AcCsSeTe in R3m, -0.5% uniaxial strain along [11-20] | r2SCAN (remark: without LO-TO splitting) | maximum zone-center phonon frequency (no LO-TO splitting) 132 cm-1